Computed values

ωB97X-D3(BJ) run on gaseous InCl2⁻, singlet, anion of: indium dichloride finished: zero-point energy = 0.035 eV
ωB97X-D3(BJ) run on gaseous Ir(C5Me5)(C2H4)2, name: bis(ethylene)(pentamethylcyclopentadienyl)iridium finished: zero-point energy = 9.115 eV